First-principles data

With MEAM (force field), we obtain for fcc calcium [Fm-3m] (uniaxially strained by -1% along [001]) a ΔE vs. the undeformed cell of 0.145 meV atom⁻¹ and an axial stress under uniaxial loading (tensile positive) of -0.105 GPa. With GGA-PBE, we obtain for In4S5Se [C2] a minimum distance from S to its nearest neighbors of 2.573 angstrom and a first-shell S bond distance (max.) of 2.793 angstrom. With WC, we obtain for rock-salt zinc oxide (ε_biax = -1.6% in the (001) plane) (remark: doubtful) a harmonic mean of the directional hole effective masses of 0.745 m₀. In the lab, unstrained ZnO (wurtzite, P63mc) shows a hole mass of 0.59 m_e. With GGA-PBE, we obtain for SnSiSe₄ [C2] an atomic volume of 33.6 Å³ per atom.